Relaxed structures from a DFT study of these cases:
- C on O's site with added H near the interface of amorphous SiO2 on amorphous InGaZnO4
- C on O's site near the interface of amorphous SiO2 on amorphous InGaZnO4

They can include metastable forms and reference structures, such as a clean host or a free molecule. Learned potentials proposed many of the starting structures, and made any amorphous part.

A periodic cell (CGa20In20O149Si35Zn20, charge +1, net moment 1 μB), relaxed in r2SCAN:
245
Lattice="11 0 0 0 11 0 0 0 26.3236" pbc="T T T"
O 6.791 4.687 0.032
O 7.467 10.049 0.007
Si 9.131 10.192 0.004
O 4.627 10.412 0.021
O 1.443 7.585 0.221
O 9.613 0.642 0.36
O 6.654 1.992 0.355
O 4.569 3.801 0.543
Zn 8.738 2.257 0.62
Ga 6.19 0.262 0.667
Zn 0.411 5.87 0.681
O 1.916 10.435 0.655
O 2.138 2.54 0.762
In 5.212 5.887 0.894
O 9.485 6.231 1.074
O 9.773 9.172 1.147
O 6.218 7.793 1.281
Ga 0.672 9.06 1.31
In 8.284 7.676 1.839
Zn 3.016 3.845 2.031
In 1.909 0.993 2.18
O 9.012 3.274 2.223
O 1.011 4.812 2.317
O 6.242 10.84 2.44
Zn 5.172 9.174 2.648
O 4.307 5.329 2.725
Ga 10.671 3.587 2.892
C 0.932 7.892 2.899
O 2.134 7.674 3.098
O 0.853 10.311 3.117
O 3.649 10.539 3.141
O 6.016 2.751 3.174
O 0.452 1.993 3.323
O 3.175 2.324 3.415
Zn 7.879 2.435 3.527
O 8.249 8.511 3.722
Ga 5.636 4.432 3.78
In 5.052 1.047 3.944
Zn 7.548 10.274 3.929
O 7.056 5.59 3.973
Zn 3.874 6.814 3.987
O 8.633 0.812 4.293
Zn 0.874 5.583 4.343
O 5.228 8.096 4.263
Ga 2.296 9.99 4.262
O 10.373 4.358 4.608
In 10.211 7.984 4.61
In 10.696 0.551 4.677
Zn 6.983 7.363 4.981
O 2.58 5.971 5.074
Ga 2.655 2.172 5.217
O 6.171 10.757 5.223
O 1.87 0.488 5.409
In 8.431 4.876 5.445
O 4.832 4.435 5.45
O 7.375 3.052 5.585
O 2.798 8.898 5.608
O 10.742 9.685 5.657
O 8.8 6.9 5.821
O 4.341 1.774 5.896
Zn 5.092 9.255 5.988
O 0.381 6.814 6.082
O 1.913 3.5 6.274
In 8.036 1.183 6.435
O 10.221 1.698 6.404
Ga 3.303 4.847 6.438
Zn 10.907 3.506 6.505
Ga 2.081 7.425 6.518
Ga 5.749 3.395 6.721
O 6.303 7.87 6.932
O 9.496 4.696 7.332
In 2.085 10.378 7.305
O 8.288 10.36 7.363
O 3.324 6.369 7.492
Ga 10.106 6.547 7.468
Zn 10.145 9.666 7.512
O 6.2 1.725 7.623
O 6.639 4.84 7.626
O 4.289 10.075 7.599
Ga 4.546 0.903 7.688
O 4.049 3.782 7.932
Ga 7.608 8.737 7.923
O 1.649 8.482 8.073
O 2.77 1.202 8.18
Zn 5.495 6.566 8.254
O 9.312 8.017 8.283
Zn 10.393 1.499 8.465
O 8.541 2.159 8.487
Ga 2.424 2.949 8.531
O 0.369 10.83 8.472
Ga 7.997 3.99 8.633
O 0.482 6.027 8.721
O 0.572 3.157 8.766
Ga 6.835 1.436 9.45
In 2.312 6.941 9.427
O 4.369 7.635 9.549
O 6.909 9.094 9.601
O 5.04 0.691 9.707
Ga 10.799 4.621 9.671
In 4.821 9.592 9.825
O 6.658 3.265 9.929
Zn 4.889 4.109 9.901
O 8.969 4.9 9.937
Zn 0.917 9.679 10.072
O 3.162 3.007 10.29
O 6.251 6.019 10.432
O 3.486 5.538 10.592
O 2.85 10.111 10.775
O 7.661 0.679 10.9
O 10.303 10.403 10.871
In 8.382 9.628 10.964
In 3.172 1.109 11.051
O 1.356 8.008 11.057
Ga 7.916 5.834 11.212
O 0.54 4.971 11.331
Ga 4.789 6.723 11.334
O 9.76 2.538 11.423
Zn 2.364 4.259 11.55
O 8.936 7.305 11.661
Ga 10.577 0.937 11.884
In 7.727 2.642 11.853
O 1.283 1.626 11.987
O 4.785 8.513 12.047
O 5.678 2.513 12.348
In 0.125 6.918 12.342
Zn 10.534 3.869 12.62
O 7.612 4.64 12.595
In 2.701 8.938 12.75
O 7.585 9.477 12.881
O 3.593 1.112 13.121
O 4.567 5.739 13.09
O 9.916 0.074 13.437
O 2.182 6.881 13.365
O 2.454 4.19 13.479
Si 5.108 1.549 13.56
O 10.21 5.526 13.641
Zn 8.495 7.873 13.572
Ga 5.753 9.208 13.552
O 5.929 0.144 13.652
O 10.391 8.401 13.68
Zn 7.904 0.2 13.798
O 1.355 10.163 13.754
In 5.961 4.242 13.912
Si 3.111 5.649 13.903
In 1.891 2.077 14.016
O 8.202 2.111 14.022
O 10.838 2.707 14.136
Si 10.823 9.89 14.151
O 6.603 7.745 14.408
O 4.057 9.227 14.514
O 5.121 2.552 14.799
Si 9.453 2.567 14.981
Si 9.737 5.477 15.189
O 8.628 6.668 15.409
O 9.075 4.047 15.538
O 3.397 5.698 15.493
O 6.344 5.302 15.567
Si 6.973 6.742 15.641
O 10.348 10.022 15.712
O 2.087 2.074 15.991
O 0.021 5.723 16.12
Si 4.024 9.726 16.078
O 9.72 1.56 16.211
O 5.353 10.631 16.24
O 7.873 10.794 16.429
O 2.716 10.564 16.501
Si 9.484 0.019 16.643
Si 3.561 5.154 17.018
O 4.361 3.775 17.052
O 6.627 7.432 17.057
O 4.199 8.507 17.11
Si 6.485 0.22 17.207
Si 2.446 1.047 17.151
O 6.297 1.818 17.358
O 2.06 4.985 17.631
Si 0.543 5.541 17.626
Si 4.952 2.563 17.912
Si 5.233 7.535 17.883
O 3.774 1.453 18.012
O 4.422 6.148 17.974
O 1.23 0.982 18.218
O 9.889 10.784 18.178
O 0.518 7.022 18.288
O 10.543 4.572 18.463
O 6.422 10.563 18.685
Si 10.874 0.752 19.037
O 10 2.099 19.281
O 5.706 8.115 19.333
O 5.385 3.14 19.374
O 2.558 8.128 19.604
Si 10.305 3.609 19.74
Si 1.113 7.4 19.726
Si 5.825 9.655 19.873
O 3.133 4.067 20.317
O 4.297 9.999 20.315
O 0.235 0.069 20.448
O 0.126 8.419 20.506
O 0.657 3.5 20.608
Si 4.709 3.913 20.601
O 1.306 6.041 20.578
O 9.133 4.2 20.723
O 5.267 5.425 20.823
Si 3.29 8.861 20.856
Si 1.774 4.564 21.007
O 6.696 9.876 21.211
Si 0.568 9.761 21.313
O 4.01 7.694 21.745
O 2.138 9.618 21.704
O 4.944 3.084 21.973
Si 4.987 6.444 22.045
Si 8.81 4.056 22.302
O 7.531 3.107 22.521
O 6.431 7.015 22.458
O 1.946 4.588 22.606
O 10.772 9.871 22.697
Si 6.681 10.451 22.739
O 6.041 0.931 22.875
O 8.845 8.085 22.869
Si 6.083 2.531 22.966
O 10.145 3.537 23.054
O 8.486 5.475 23.094
O 8.257 10.647 23.118
O 4.36 5.56 23.284
Si 7.792 6.945 23.274
Si 9.381 9.531 23.388
O 5.929 9.456 23.744
Si 2.886 5.08 23.796
O 2.26 6.45 24.419
O 5.739 3.033 24.48
Si 10.504 3.545 24.635
O 2.884 3.812 24.83
O 0.653 2.445 24.906
O 7.497 7.039 24.894
O 2.796 9.183 24.903
O 9.676 9.496 24.976
O 2.889 1.016 25.096
O 10.85 5.021 25.274
O 9.052 3.29 25.358
Si 2.652 7.632 25.439
Si 2.18 2.47 25.452
In 5.975 8.549 25.532
In 8.659 5.377 25.708
Si 3.065 10.54 25.776
O 4.178 7.29 25.984
Si 5.892 3.324 26.061

A periodic cell (CGa20In20O149Si35Zn20, charge +1, net moment 1 μB), relaxed in r2SCAN:
245
Lattice="11 0 0 0 11 0 0 0 26.3236" pbc="T T T"
O 6.817 4.622 0.036
O 7.466 9.996 0.039
Si 9.132 10.147 0.012
O 4.628 10.353 0.012
O 1.481 7.557 0.321
O 9.602 0.599 0.376
O 6.641 1.941 0.355
O 4.577 3.785 0.527
Zn 8.728 2.216 0.617
Ga 6.165 0.206 0.656
Zn 0.418 5.887 0.665
O 1.93 10.363 0.71
O 2.179 2.466 0.754
In 5.249 5.831 0.878
O 9.483 6.167 1.098
O 9.765 9.122 1.149
O 6.385 7.586 1.155
Ga 0.658 9.001 1.513
In 8.332 7.651 1.835
Zn 2.988 3.835 1.996
In 1.91 0.974 2.203
O 9.022 3.223 2.229
O 1.039 4.713 2.188
O 6.21 10.892 2.442
O 4.276 5.341 2.684
Ga 10.677 3.592 2.881
C 0.835 7.698 3.004
Zn 5.103 9.419 3.092
O 0.757 10.377 3.067
O 5.999 2.816 3.188
O 3.542 10.65 3.199
O 2.139 8.062 3.327
O 0.49 2.048 3.381
O 3.17 2.385 3.435
Zn 7.85 2.476 3.538
O 8.21 8.535 3.688
Ga 5.597 4.501 3.782
In 4.996 1.145 3.942
O 7.06 5.609 3.92
Zn 3.654 6.824 3.87
Zn 0.777 5.843 3.977
Zn 7.527 10.306 3.98
Ga 2.186 9.853 4.212
O 5.128 7.952 4.265
O 8.571 0.852 4.363
O 10.387 4.496 4.541
In 10.682 0.599 4.663
In 10.126 8.03 4.672
O 2.415 5.963 5.026
Zn 6.9 7.364 4.958
O 5.899 10.548 5.024
Ga 2.614 2.159 5.217
O 1.839 0.482 5.385
In 8.439 4.941 5.416
O 4.817 4.527 5.455
O 7.362 3.134 5.594
O 10.736 9.741 5.634
O 2.775 8.968 5.733
O 8.688 6.965 5.822
O 4.337 1.826 5.907
Zn 4.925 9.149 6.05
O 0.268 6.963 6.174
O 1.927 3.483 6.332
O 10.259 1.832 6.364
Zn 10.937 3.658 6.394
Ga 3.236 4.911 6.369
In 8.132 1.348 6.499
Ga 1.977 7.476 6.552
Ga 5.709 3.463 6.737
O 6.255 7.882 6.948
O 8.248 10.395 7.171
O 9.497 4.764 7.311
In 2.074 10.433 7.295
O 3.143 6.368 7.482
Zn 10.112 9.743 7.491
O 6.22 1.759 7.614
O 6.656 4.884 7.646
Ga 10.073 6.61 7.558
Ga 4.561 0.932 7.683
O 4.295 10.11 7.652
O 4.074 3.841 7.91
Ga 7.561 8.829 7.853
O 2.782 1.238 8.178
O 1.627 8.568 8.18
O 9.254 8.112 8.284
Zn 10.464 1.614 8.435
Zn 5.689 6.579 8.393
O 0.336 10.909 8.421
O 8.577 2.212 8.495
Ga 2.436 2.998 8.466
Ga 8.012 4.028 8.633
O 0.6 3.227 8.78
O 0.429 6.113 8.809
In 2.337 6.947 9.435
Ga 6.813 1.466 9.47
O 4.397 7.63 9.523
O 6.904 9.2 9.544
O 5.042 0.731 9.712
Ga 10.819 4.648 9.708
In 4.803 9.61 9.807
O 6.662 3.302 9.923
Zn 4.869 4.086 9.874
O 8.985 4.917 9.943
Zn 0.934 9.634 9.994
O 3.154 3.024 10.252
O 6.321 6.118 10.422
O 3.535 5.536 10.59
O 2.858 10.123 10.75
O 10.34 10.377 10.837
O 7.704 0.707 10.879
In 8.406 9.626 10.92
In 3.16 1.124 11.012
O 1.403 8.006 11.087
Ga 7.96 5.862 11.23
Ga 4.816 6.732 11.337
O 9.797 2.55 11.413
O 0.578 4.975 11.357
Zn 2.402 4.259 11.55
O 8.984 7.329 11.655
Ga 10.596 0.925 11.839
In 7.767 2.67 11.846
O 1.293 1.632 11.976
O 4.794 8.521 12.034
O 5.719 2.518 12.337
In 0.163 6.918 12.362
Zn 10.597 3.852 12.637
O 7.618 4.661 12.588
In 2.71 8.947 12.738
O 7.594 9.48 12.83
O 3.618 1.12 13.079
O 4.591 5.745 13.086
O 9.932 0.072 13.397
O 2.205 6.88 13.383
Si 5.129 1.551 13.537
O 2.485 4.181 13.475
Ga 5.768 9.214 13.538
O 5.948 0.145 13.644
O 10.223 5.521 13.638
Zn 8.525 7.904 13.566
Zn 7.923 0.209 13.733
O 10.421 8.409 13.685
O 1.376 10.189 13.749
In 5.976 4.241 13.911
Si 3.135 5.644 13.905
In 1.914 2.047 14.009
O 8.225 2.113 14.003
Si 10.842 9.907 14.137
O 10.863 2.696 14.155
O 6.643 7.769 14.401
O 4.073 9.225 14.501
O 5.129 2.549 14.78
Si 9.465 2.564 14.981
Si 9.751 5.473 15.187
O 8.653 6.673 15.409
O 9.078 4.046 15.526
O 3.426 5.681 15.492
O 6.362 5.317 15.552
Si 6.998 6.753 15.633
O 10.359 10.043 15.692
O 2.107 2.051 15.983
O 0.037 5.699 16.119
Si 4.038 9.708 16.071
O 9.707 1.56 16.217
O 5.366 10.612 16.242
O 7.883 10.771 16.449
O 2.73 10.542 16.495
Si 9.488 0.015 16.644
O 4.381 3.755 17.047
Si 3.583 5.136 17.017
Si 2.462 1.025 17.146
O 6.643 7.434 17.05
O 4.206 8.479 17.094
Si 6.494 0.2 17.216
O 6.308 1.8 17.36
O 2.082 4.969 17.627
Si 0.561 5.517 17.625
Si 4.963 2.543 17.914
Si 5.246 7.52 17.876
O 3.788 1.432 18.008
O 4.447 6.127 17.972
O 1.249 0.961 18.215
O 9.912 10.76 18.17
O 0.526 6.998 18.287
O 10.569 4.541 18.463
O 6.417 10.551 18.699
Si 10.895 0.723 19.035
O 10.022 2.069 19.275
O 5.71 8.097 19.328
O 5.383 3.119 19.379
O 2.563 8.098 19.609
Si 10.321 3.577 19.739
Si 1.115 7.375 19.728
Si 5.824 9.632 19.88
O 3.131 4.043 20.342
O 4.296 9.971 20.323
O 0.255 0.041 20.446
O 0.128 8.395 20.506
O 0.662 3.475 20.626
Si 4.708 3.883 20.613
O 1.301 6.015 20.578
O 9.136 4.154 20.711
O 5.268 5.392 20.84
Si 3.293 8.829 20.865
Si 1.772 4.545 21.027
O 6.691 9.835 21.223
Si 0.573 9.733 21.318
O 2.14 9.583 21.714
O 4.011 7.662 21.753
O 4.947 3.043 21.976
Si 4.986 6.412 22.061
Si 8.815 4.008 22.289
O 7.536 3.056 22.511
O 6.431 6.983 22.466
O 1.933 4.596 22.627
O 10.773 9.847 22.7
O 8.852 8.055 22.849
Si 6.684 10.409 22.752
O 6.034 0.885 22.885
Si 6.088 2.486 22.963
O 10.143 3.488 23.054
O 8.495 5.436 23.055
O 8.262 10.619 23.112
O 4.355 5.533 23.304
Si 7.81 6.904 23.253
Si 9.381 9.499 23.384
Si 2.891 5.03 23.827
O 5.959 9.408 23.77
O 5.75 2.995 24.475
O 2.276 6.363 24.533
Si 10.498 3.512 24.637
O 2.9 3.719 24.806
O 0.644 2.415 24.927
O 7.533 6.984 24.872
O 2.792 9.111 24.932
O 9.657 9.456 24.975
O 2.856 0.927 25.094
O 10.825 5 25.263
Si 2.18 2.393 25.446
O 9.048 3.251 25.362
Si 2.665 7.582 25.516
In 6.008 8.488 25.55
In 8.665 5.344 25.709
Si 3.046 10.467 25.813
O 4.206 7.258 26.034
Si 5.901 3.278 26.055

A periodic cell (CGa20In20O149Si35Zn20, charge +4), relaxed in r2SCAN:
245
Lattice="11 0 0 0 11 0 0 0 26.3236" pbc="T T T"
O 7.527 10.024 0
O 6.883 4.712 0.094
O 9.73 0.552 0.302
O 6.679 2.014 0.305
Zn 0.518 5.744 0.398
Ga 6.22 0.283 0.531
Zn 8.848 2.177 0.489
O 2.419 2.36 0.547
O 4.616 3.926 0.498
O 1.53 7.728 0.465
O 1.983 10.54 0.493
In 5.313 5.917 0.938
O 9.6 6.199 0.949
O 9.865 9.123 1.161
Ga 0.751 9.29 1.177
O 6.389 7.767 1.287
Zn 3.015 3.853 1.81
O 1.132 4.541 1.79
In 8.427 7.555 1.824
O 9.107 3.227 2.048
In 2.056 1.01 2.065
O 6.242 10.834 2.308
Zn 5.256 9.155 2.564
Ga 10.772 3.625 2.68
O 4.338 5.45 2.736
O 1.248 6.898 2.936
O 0.934 10.068 2.898
O 6.052 2.814 3.033
O 0.548 1.97 3.147
O 3.71 10.553 3.054
O 3.248 2.34 3.323
Zn 7.949 2.47 3.35
C 0.207 7.116 3.294
Zn 7.619 10.261 3.64
Ga 5.648 4.46 3.716
O 8.261 8.44 3.679
In 5.12 1.113 3.798
O 7.142 5.523 3.929
O 8.719 0.747 3.973
Zn 3.779 6.851 4.071
Ga 2.354 9.956 4.14
O 5.28 8.094 4.184
O 10.284 4.533 4.255
In 10.735 0.558 4.451
Zn 6.903 7.21 4.932
In 9.881 8.075 5.001
O 2.664 8.415 4.954
Ga 2.687 2.178 5.118
O 2.515 5.843 5.107
O 6.351 10.856 5.052
O 1.901 0.433 5.259
Zn 0.799 4.898 5.274
O 7.433 2.883 5.367
O 4.932 4.484 5.432
In 8.49 4.72 5.48
Zn 5.244 9.402 5.742
O 10.757 9.761 5.662
O 4.414 1.834 5.778
O 8.603 6.793 5.957
O 10.149 1.559 6.142
O 0.251 6.766 6.074
In 8.069 1.028 6.207
O 1.953 3.504 6.165
Ga 1.997 7.412 6.365
Ga 5.872 3.277 6.541
Ga 3.41 4.827 6.45
O 6.272 8.023 6.87
O 4.048 10.114 7.058
O 9.66 4.641 7.321
In 1.9 10.548 7.296
Zn 10.594 2.791 7.428
O 6.902 4.58 7.389
O 8.243 10.349 7.395
Ga 4.527 0.826 7.498
O 6.253 1.61 7.505
O 3.255 6.436 7.462
Ga 10.046 6.504 7.551
Zn 10.127 9.82 7.598
O 1.633 8.556 7.812
Zn 4.923 7.289 7.942
O 2.793 1.299 8.041
O 4.094 3.846 7.954
Ga 7.588 8.728 7.986
O 9.314 8.065 8.247
O 8.812 2.204 8.404
Ga 8.07 3.91 8.62
Ga 2.542 2.988 8.653
O 0.31 10.896 8.671
O 0.421 6.19 8.813
O 0.734 3.3 8.916
Ga 6.683 1.38 9.325
In 2.174 7.177 9.43
O 4.989 0.567 9.506
O 4.215 7.866 9.601
Zn 9.717 1.071 9.691
Ga 10.835 4.728 9.72
O 6.919 8.988 9.699
Zn 5.016 4.282 9.76
O 6.703 3.175 9.879
O 8.963 4.92 9.924
In 4.935 9.641 10.245
Zn 0.959 9.956 10.319
O 3.328 3.095 10.376
O 7.798 0.609 10.549
O 6.099 5.901 10.505
O 3.275 5.742 10.604
O 2.918 10.26 11.022
O 10.267 10.646 11.046
O 1.276 8.186 11.123
In 8.425 9.52 11.071
Ga 7.835 5.801 11.178
In 3.355 1.26 11.284
O 9.691 2.419 11.447
O 0.485 5.005 11.417
Ga 4.675 6.716 11.367
Zn 2.347 4.33 11.56
O 8.834 7.296 11.673
In 7.601 2.47 11.843
O 1.37 1.739 12.105
O 5.564 1.899 12.078
O 4.818 8.507 12.137
Ga 10.67 1.065 12.349
In 0.178 6.939 12.428
O 7.568 4.51 12.521
Zn 10.332 3.931 12.59
In 2.701 9.033 12.904
O 7.561 9.503 12.941
O 4.57 5.772 13.116
O 3.558 1.04 13.406
O 2.198 6.942 13.403
O 2.446 4.267 13.513
O 9.846 0.005 13.645
Si 5.13 1.44 13.599
Zn 8.472 7.843 13.61
O 10.11 5.564 13.653
Ga 5.763 9.161 13.702
O 10.349 8.366 13.757
O 5.929 0.066 13.93
O 1.277 10.164 13.859
O 8.154 2.079 14.007
O 10.749 2.607 14
In 6.066 4.435 14
Si 3.123 5.705 13.959
Zn 7.877 0.12 14.141
In 1.943 2.244 14.141
Si 10.783 9.826 14.322
O 6.664 7.705 14.484
O 5.287 2.678 14.584
O 4.053 9.181 14.621
Si 9.409 2.537 14.965
Si 9.761 5.483 15.243
O 9.106 4.028 15.519
O 3.454 5.753 15.53
O 8.681 6.671 15.57
O 6.399 5.342 15.727
Si 7.039 6.782 15.797
O 10.322 9.935 15.883
O 1.996 2.133 16.104
O 0.113 5.693 16.073
O 9.732 1.531 16.177
Si 3.986 9.719 16.189
O 5.32 10.6 16.384
O 7.849 10.839 16.42
O 2.688 10.6 16.532
Si 9.469 0.026 16.727
O 4.365 3.767 17.006
Si 3.61 5.178 17.056
O 6.631 7.544 17.142
Si 2.398 1.065 17.224
O 4.141 8.483 17.198
Si 6.472 0.236 17.286
O 6.252 1.833 17.392
Si 0.604 5.617 17.613
O 2.109 5.032 17.657
Si 4.914 2.592 17.957
O 4.502 6.13 18.024
Si 5.227 7.568 17.976
O 3.732 1.488 18.061
O 0.594 7.131 18.193
O 1.189 0.939 18.281
O 9.79 10.885 18.28
O 10.558 4.701 18.445
O 6.51 10.59 18.759
Si 10.82 0.844 19.111
O 10.014 2.237 19.256
O 5.31 3.214 19.402
O 5.7 8.161 19.414
O 2.591 8.249 19.576
Si 10.3 3.747 19.724
Si 1.134 7.539 19.652
Si 5.861 9.704 19.943
O 3.089 4.169 20.43
O 0.135 8.574 20.392
O 4.338 10.096 20.351
O 1.29 6.188 20.522
O 0.142 0.217 20.553
O 0.62 3.666 20.641
Si 4.665 3.974 20.657
O 9.088 4.324 20.664
O 5.246 5.477 20.883
Si 3.293 8.97 20.852
Si 1.726 4.737 21.051
Si 0.553 9.857 21.303
O 6.732 9.917 21.28
O 3.983 7.788 21.749
O 2.128 9.736 21.673
O 4.908 3.114 22.009
Si 4.948 6.535 22.063
Si 8.78 4.072 22.226
O 7.509 3.115 22.413
O 6.402 7.079 22.487
O 1.84 4.882 22.66
O 10.781 9.846 22.709
O 8.85 8.061 22.833
Si 6.696 10.486 22.804
O 10.116 3.488 22.93
O 6.068 0.97 22.957
Si 6.089 2.574 22.958
O 8.444 5.453 23.102
Si 7.783 6.944 23.249
O 8.267 10.618 23.238
O 4.297 5.714 23.339
Si 9.399 9.485 23.392
O 5.891 9.504 23.787
Si 2.876 5.117 23.85
O 5.825 3.156 24.464
Si 10.516 3.502 24.492
O 2.97 3.706 24.654
O 2.916 0.927 24.78
O 0.69 2.445 24.822
O 2.295 6.3 24.853
O 7.515 7.036 24.884
O 2.833 9.103 24.881
O 9.72 9.353 24.983
O 10.815 5.026 25.052
Si 2.255 2.372 25.253
O 9.085 3.242 25.257
In 6.062 8.532 25.515
In 8.697 5.333 25.593
Si 2.724 7.652 25.626
Si 3.133 10.545 25.6
Si 5.953 3.384 26.049
O 4.258 7.398 26.173
Si 9.188 10.117 26.298
O 4.66 10.443 26.253

A periodic cell (CGa20In20O149Si35Zn20, charge +2), relaxed in r2SCAN:
245
Lattice="11 0 0 0 11 0 0 0 26.3236" pbc="T T T"
O 4.62 10.379 0.027
O 6.829 4.688 0.063
O 9.591 0.664 0.316
O 6.627 1.999 0.349
O 1.505 7.547 0.328
O 4.576 3.856 0.516
Ga 6.177 0.264 0.634
Zn 8.715 2.27 0.617
O 1.906 10.399 0.65
O 2.232 2.447 0.726
Zn 0.444 5.819 0.671
In 5.267 5.884 0.914
O 9.498 6.248 1.05
O 9.759 9.216 1.141
O 6.305 7.754 1.26
Ga 0.675 9.051 1.36
In 8.352 7.714 1.824
Zn 3.007 3.823 1.983
In 1.933 0.959 2.173
O 9.017 3.239 2.241
O 1.051 4.676 2.223
O 6.247 10.853 2.411
O 4.332 5.314 2.717
Zn 5.221 9.205 2.676
Ga 10.695 3.541 2.871
C 0.551 7.83 2.918
O 0.88 10.279 3.121
O 3.641 10.523 3.107
O 6.029 2.732 3.172
O 1.563 7.192 3.239
O 0.461 1.943 3.316
O 3.181 2.309 3.418
Zn 7.891 2.408 3.548
O 8.132 8.511 3.7
Ga 5.646 4.406 3.783
In 5.032 1.045 3.923
O 7.069 5.561 3.959
Zn 3.864 6.764 3.987
Zn 7.517 10.292 3.964
O 5.207 8.036 4.185
O 8.638 0.789 4.342
Ga 2.312 9.976 4.265
Zn 0.944 5.508 4.399
O 10.404 4.358 4.568
In 10.718 0.541 4.693
In 10.081 8.048 4.653
Zn 6.931 7.324 4.97
O 2.648 5.922 5.12
Ga 2.673 2.163 5.231
O 6.057 10.678 5.162
O 1.911 0.458 5.418
In 8.46 4.867 5.423
O 4.872 4.425 5.46
O 2.854 8.801 5.511
O 7.416 3.039 5.576
O 10.772 9.696 5.693
O 8.75 6.898 5.824
O 4.368 1.786 5.894
O 0.368 6.812 5.997
Zn 5.02 9.209 5.974
O 1.933 3.506 6.258
O 10.284 1.697 6.424
In 8.123 1.222 6.49
Zn 10.945 3.512 6.534
Ga 3.357 4.825 6.484
Ga 2.083 7.391 6.485
Ga 5.787 3.373 6.717
O 6.271 7.865 6.911
O 9.524 4.699 7.299
O 8.295 10.326 7.27
In 2.072 10.381 7.329
Ga 10.124 6.548 7.437
O 3.34 6.369 7.512
O 6.227 1.696 7.611
O 6.666 4.827 7.606
Zn 10.154 9.667 7.554
O 4.251 10.072 7.588
Ga 4.549 0.895 7.671
Ga 7.597 8.733 7.894
O 4.074 3.766 7.95
O 1.627 8.464 7.992
O 2.767 1.22 8.146
O 9.305 8.006 8.249
Zn 5.476 6.582 8.268
Zn 10.429 1.516 8.524
O 8.571 2.171 8.491
O 0.374 10.829 8.515
Ga 2.444 2.951 8.566
Ga 8.003 3.996 8.638
O 0.499 6.033 8.677
O 0.59 3.18 8.772
In 2.303 6.977 9.416
Ga 6.809 1.445 9.456
O 4.354 7.668 9.555
O 6.914 9.124 9.57
O 5.018 0.705 9.688
Ga 10.806 4.654 9.664
In 4.823 9.613 9.847
O 6.665 3.272 9.92
Zn 4.9 4.127 9.93
O 8.974 4.937 9.91
Zn 0.903 9.736 10.156
O 3.172 3.019 10.312
O 6.231 6.027 10.405
O 3.473 5.56 10.58
O 2.846 10.134 10.795
O 7.638 0.685 10.889
O 10.272 10.45 10.889
O 1.339 8.027 11.039
In 8.361 9.642 10.986
In 3.17 1.129 11.093
Ga 7.904 5.852 11.195
O 0.531 5.001 11.324
Ga 4.776 6.74 11.334
O 9.743 2.558 11.418
Zn 2.356 4.289 11.553
O 8.91 7.332 11.65
Ga 10.561 0.971 11.925
In 7.711 2.633 11.87
O 1.274 1.651 11.996
O 4.793 8.537 12.043
O 5.654 2.518 12.329
In 0.123 6.944 12.348
Zn 10.506 3.902 12.611
O 7.597 4.651 12.569
In 2.71 8.957 12.775
O 7.585 9.502 12.906
O 4.564 5.758 13.079
O 3.58 1.13 13.153
O 2.183 6.904 13.355
O 9.903 0.095 13.464
O 2.447 4.217 13.478
Si 5.103 1.569 13.566
O 10.194 5.554 13.636
Zn 8.487 7.882 13.577
Ga 5.754 9.225 13.564
O 5.923 0.165 13.655
O 10.38 8.421 13.675
O 1.343 10.177 13.744
Zn 7.893 0.205 13.886
In 5.965 4.27 13.916
Si 3.111 5.672 13.903
In 1.88 2.118 14.032
O 8.191 2.131 14.026
O 10.822 2.73 14.119
Si 10.816 9.905 14.16
O 6.594 7.749 14.401
O 4.057 9.238 14.519
O 5.135 2.582 14.794
Si 9.446 2.59 14.981
Si 9.735 5.501 15.192
O 8.626 6.693 15.413
O 9.071 4.071 15.534
O 3.404 5.721 15.488
O 6.348 5.319 15.574
Si 6.97 6.762 15.647
O 10.353 10.032 15.725
O 2.073 2.104 16.003
O 0.025 5.74 16.112
Si 4.019 9.744 16.085
O 9.726 1.578 16.204
O 5.356 10.641 16.238
O 7.873 10.822 16.401
O 2.713 10.59 16.489
Si 9.487 0.04 16.645
O 4.362 3.79 17.043
Si 3.564 5.171 17.016
O 6.62 7.462 17.054
O 4.189 8.527 17.119
Si 6.486 0.234 17.204
Si 2.438 1.067 17.154
O 6.293 1.831 17.354
O 2.063 5.001 17.623
Si 0.548 5.561 17.621
Si 4.949 2.579 17.908
Si 5.228 7.555 17.887
O 3.77 1.47 18.009
O 4.425 6.163 17.972
O 1.222 0.988 18.219
O 9.871 10.812 18.184
O 0.528 7.044 18.278
O 10.547 4.596 18.461
O 6.434 10.572 18.68
Si 10.865 0.773 19.043
O 9.999 2.126 19.282
O 5.707 8.13 19.337
O 5.381 3.156 19.37
O 2.566 8.141 19.604
Si 10.311 3.634 19.739
Si 1.118 7.42 19.719
Si 5.828 9.671 19.872
O 3.135 4.087 20.337
O 4.302 10.016 20.316
O 0.226 0.092 20.454
O 0.13 8.441 20.494
O 0.661 3.519 20.61
Si 4.712 3.927 20.6
O 1.302 6.061 20.573
O 9.146 4.231 20.731
O 5.273 5.438 20.824
Si 3.294 8.877 20.856
Si 1.771 4.588 21.013
O 6.694 9.893 21.215
Si 0.571 9.778 21.307
O 2.14 9.636 21.701
O 4.011 7.709 21.752
O 4.957 3.094 21.969
Si 4.983 6.453 22.044
Si 8.824 4.058 22.303
O 7.549 3.103 22.508
O 6.428 7.015 22.473
O 1.928 4.627 22.616
O 10.774 9.875 22.694
Si 6.678 10.46 22.744
O 6.045 0.941 22.903
O 8.848 8.08 22.861
Si 6.098 2.543 22.958
O 10.155 3.53 23.059
O 8.49 5.468 23.126
O 8.254 10.643 23.128
O 4.357 5.565 23.285
Si 7.796 6.945 23.271
Si 9.384 9.529 23.376
O 5.921 9.463 23.749
Si 2.904 5.036 23.806
O 5.771 3.076 24.469
O 2.294 6.354 24.55
Si 10.509 3.526 24.639
O 2.919 3.714 24.773
O 0.649 2.424 24.932
O 7.505 7.046 24.897
O 2.803 9.109 24.924
O 2.868 0.932 25.038
O 9.673 9.48 24.968
O 10.854 5.008 25.277
Si 2.196 2.397 25.414
O 9.049 3.293 25.358
Si 2.684 7.579 25.511
In 5.995 8.542 25.522
In 8.679 5.384 25.674
Si 3.056 10.486 25.766
Si 5.902 3.347 26.049
O 4.227 7.287 26.046
O 7.458 10.047 26.316
Si 9.124 10.209 26.297
